Calculated properties

ordered In₀.₄Al₀.₆P₀.₄As₀.₆ (R3m)
functional: GFN1-xTB (tight binding)
bulk elastic modulus: 64 GPa

Nb₅TaN₆ (P6̄m2)
functional: MACE-MPA-0 (machine-learned potential)
bulk elastic modulus: 348 GPa

Pb₃Cl₃IBr₂ (R3)
functional: DFT (LDA)
bulk elastic modulus: 22 GPa

Ta2VAlN2 (P4/nmm)
functional: PET-MAD-S 1.6 (machine-learned potential)
bulk elastic modulus: 242 GPa

ScTaAu8 (P4/m)
functional: DFT-PBEsol
bulk elastic modulus: 176 GPa

CaSc2ZrO6 (R-3)
functional: DFT-PBEsol
bulk elastic modulus: 140 GPa

ZnPd₃Mg₂ (P4/mmm)
functional: DFT-PBEsol
bulk elastic modulus: 120 GPa

MoWTiSi₆ (Fmm2)
functional: DFT-PBEsol
bulk elastic modulus: 199 GPa

ordered Al₀.₅Ga₁.₅SSe₂ (Cm)
functional: DFT-PBEsol
bulk elastic modulus: 27 GPa

ordered InAs₀.₄Sb₀.₆ (I4̄m2)
functional: PET-OMAD-S (machine-learned potential)
bulk elastic modulus: 46 GPa

ScAg2Si2 (I4/mmm)
functional: DFT-r2SCAN
bulk elastic modulus: 110 GPa

Ir₂Ru₂EuBaGe₄ (C222)
functional: DFT-r2SCAN
bulk elastic modulus: 90 GPa

TaYB₄ (P6/mmm)
functional: DFT-PBEsol
bulk elastic modulus: 237 GPa

Ag₂Ca₃Si (P4/mmm)
functional: DFT-PBEsol
bulk elastic modulus: 46 GPa

Zr2Sn (I4/mmm)
functional: DFT-PBEsol
bulk elastic modulus: 111 GPa

Ba₄AsSe₂I (P2/m)
functional: DFT-PBEsol
bulk elastic modulus: 35 GPa